Simulation summary

Q: What does r²SCAN, for the best-conducting or the mean polarisation give for Sn₉Ga (space group I4̄) (wavelength: 633, thickness: 10)?
A: The energy of the lowest-lying plasmon mode for the most conducting or the mean polarization is 0.75 eV.

Q: What does PBEsol, for the best-conducting or the mean polarisation give for CrTaGe (space group P6̄2m) (wavelength: 633, thickness: 10) (remark: above a zero of ε1 at 0.27 eV that is too damped to count)?
A: The energy of the lowest-lying plasmon mode for the most conducting or the mean polarization is 20.70 eV.

Task: estimate the r²SCAN, for the best-conducting or the mean polarisation result for TaSe₃ (space group Pnma) (remark: above a zero of ε1 at 2.41 eV that is too damped to count).
Answer: energy of the lowest-lying plasmon mode for the most conducting or the mean polarization 21.05 eV

Task: estimate the r²SCAN, for the best-conducting or the mean polarisation result for Sc₄ON₃ (space group Pm3̄m).
Answer: energy of the lowest-lying plasmon mode for the most conducting or the mean polarization 1.83 eV

Q: What does r²SCAN, for the best-conducting or the mean polarisation give for CsBa5Ta4Nb2O18 (space group Pmmm)?
A: The energy of the lowest-lying plasmon mode for the most conducting or the mean polarization is 2.07 eV.

Q: What does r²SCAN, for the best-conducting or the mean polarisation give for Sn₂Y₅Se₅ (space group I4/mmm) (remark: above a zero of ε1 at 2.04 eV that is too damped to count)?
A: The energy of the lowest-lying plasmon mode for the most conducting or the mean polarization is 16.17 eV.

Task: estimate the r²SCAN, for the best-conducting or the mean polarisation result for pyrite-type AuSb₂ (wavelength: 633, thickness: 10) (remark: above a zero of ε1 at 1.00 eV that is too damped to count).
Answer: energy of the lowest-lying plasmon mode for the most conducting or the mean polarization 15.09 eV

Q: What does r²SCAN, for the best-conducting or the mean polarisation give for Cd₃Mg₂Ba₃ (space group P6₃/mcm) (remark: above a zero of ε1 at 0.61 eV that is too damped to count)?
A: The energy of the lowest-lying plasmon mode for the most conducting or the mean polarization is 8.13 eV.

Task: estimate the r²SCAN, for the best-conducting or the mean polarisation result for PbCuOSe (space group I4/mmm).
Answer: energy of the lowest-lying plasmon mode for the most conducting or the mean polarization 1.42 eV

Task: estimate the r²SCAN, for the best-conducting or the mean polarisation result for Sc₂Ca₃S₅ (space group R3̄m).
Answer: energy of the lowest-lying plasmon mode for the most conducting or the mean polarization 1.81 eV

Q: What does r²SCAN, for the best-conducting or the mean polarisation give for Re₂VTa (space group Fm3̄m) (remark: above a zero of ε1 at 0.36 eV that is too damped to count)?
A: The energy of the lowest-lying plasmon mode for the most conducting or the mean polarization is 16.29 eV.

Q: What does r²SCAN, for the best-conducting or the mean polarisation give for Re₄W₃Al₄NaO₂₇ (space group Pc)?
A: The energy of the lowest-lying plasmon mode for the most conducting or the mean polarization is 1.93 eV.

Q: What does r²SCAN, for the best-conducting or the mean polarisation give for Ag₃BaSe₃ (space group Cmcm)?
A: The energy of the lowest-lying plasmon mode for the most conducting or the mean polarization is 1.50 eV.

Q: What does r²SCAN, for the best-conducting or the mean polarisation give for Cu₂Ti₃O (space group P4₁32) (remark: above a zero of ε1 at 1.83 eV that is too damped to count)?
A: The energy of the lowest-lying plasmon mode for the most conducting or the mean polarization is 13.89 eV.

Task: estimate the r²SCAN, for the best-conducting or the mean polarisation result for Al₄PtPd₃ (space group I4/mmm) (remark: above a zero of ε1 at 2.33 eV that is too damped to count).
Answer: energy of the lowest-lying plasmon mode for the most conducting or the mean polarization 19.06 eV

Q: What does r²SCAN, for the best-conducting or the mean polarisation give for Lu2Sc4SiS5 (space group Cm) (remark: above a zero of ε1 at 1.81 eV that is too damped to count)?
A: The energy of the lowest-lying plasmon mode for the most conducting or the mean polarization is 18.87 eV.

Task: estimate the r²SCAN+rVV10, for the best-conducting or the mean polarisation result for In2Ge2O6F (space group Fd-3m).
Answer: energy of the lowest-lying plasmon mode for the most conducting or the mean polarization 0.87 eV

Q: What does r²SCAN, for the best-conducting or the mean polarisation give for AuCs₂ (space group Pbcn) (wavelength: 1550, thickness: 10) (remark: above a zero of ε1 at 1.08 eV that is too damped to count)?
A: The energy of the lowest-lying plasmon mode for the most conducting or the mean polarization is 2.14 eV.

Task: estimate the r²SCAN, for the best-conducting or the mean polarisation result for Zn₂Pt₂K (space group I4/mmm).
Answer: energy of the lowest-lying plasmon mode for the most conducting or the mean polarization 6.81 eV

Task: estimate the PBEsol, for the best-conducting or the mean polarisation result for SnIn₂₂ZnO₃₂ (space group P4̄2m) (wavelength: 555, thickness: 200) (remark: above a zero of ε1 at 1.46 eV that is too damped to count).
Answer: energy of the lowest-lying plasmon mode for the most conducting or the mean polarization 15.71 eV

Task: estimate the r²SCAN, for the best-conducting or the mean polarisation result for Sn₅BaCs₁₂I₁₂ (space group P3m1) (wavelength: 555, thickness: 200) (remark: above a zero of ε1 at 1.88 eV that is too damped to count).
Answer: energy of the lowest-lying plasmon mode for the most conducting or the mean polarization 9.31 eV

Task: estimate the r²SCAN, for the best-conducting or the mean polarisation result for Li3Sn3Ge2 (space group P63/mcm).
Answer: energy of the lowest-lying plasmon mode for the most conducting or the mean polarization 13.84 eV

Q: What does r²SCAN+rVV10, for the best-conducting or the mean polarisation give for TaTl₃Se₂ (space group R3m) (remark: above a zero of ε1 at 4.08 eV that is too damped to count)?
A: The energy of the lowest-lying plasmon mode for the most conducting or the mean polarization is 13.39 eV.

Task: estimate the r²SCAN, for the best-conducting or the mean polarisation result for Ti₄AlSi₂N₈ (space group P6₃mc).
Answer: energy of the lowest-lying plasmon mode for the most conducting or the mean polarization 1.90 eV

Task: estimate the r²SCAN, for the best-conducting or the mean polarisation result for monoclinic TaS₃.
Answer: energy of the lowest-lying plasmon mode for the most conducting or the mean polarization 0.91 eV

Q: What does r²SCAN, for the best-conducting or the mean polarisation give for Au₃Cs (space group R3̄m) (remark: above a zero of ε1 at 4.52 eV that is too damped to count)?
A: The energy of the lowest-lying plasmon mode for the most conducting or the mean polarization is 5.98 eV.

Task: estimate the r²SCAN, for the best-conducting or the mean polarisation result for L12 Ir₃Zr (remark: above a zero of ε1 at 1.02 eV that is too damped to count).
Answer: energy of the lowest-lying plasmon mode for the most conducting or the mean polarization 13.56 eV

Task: estimate the r²SCAN, for the best-conducting or the mean polarisation result for AlLa₂I₂ (space group P3̄m1) (remark: above a zero of ε1 at 0.44 eV that is too damped to count).
Answer: energy of the lowest-lying plasmon mode for the most conducting or the mean polarization 8.58 eV

Q: What does r²SCAN, for the best-conducting or the mean polarisation give for Zr₃GeO (space group Cmcm) (remark: above a zero of ε1 at 1.79 eV that is too damped to count)?
A: The energy of the lowest-lying plasmon mode for the most conducting or the mean polarization is 17.28 eV.

Q: What does r²SCAN, for the best-conducting or the mean polarisation give for AlLi₈N (space group P3m1)?
A: The energy of the lowest-lying plasmon mode for the most conducting or the mean polarization is 5.40 eV.

Task: estimate the r²SCAN+rVV10, for the best-conducting or the mean polarisation result for Na2NbN2 (space group R-3m).
Answer: energy of the lowest-lying plasmon mode for the most conducting or the mean polarization 1.45 eV

Task: estimate the r²SCAN+rVV10, for the best-conducting or the mean polarisation result for La₇Te₈ (space group Fm3̄m) (wavelength: 633, thickness: 10) (remark: above a zero of ε1 at 1.45 eV that is too damped to count).
Answer: energy of the lowest-lying plasmon mode for the most conducting or the mean polarization 10.10 eV